We ran PBE0-D3(BJ)//ωB97X-D3(BJ) on gaseous Ru(CO)3(py) (name: tricarbonyl(pyridine)ruthenium) (remark: not checked against measurements) and found that its vertical ionization energy is 7.31 eV, its IE_ad is 6.42 eV, its electron affinity (vertical) is 0.78 eV, its EA (adiabatic) is 1.12 eV and its VDE of the anion is 1.31 eV.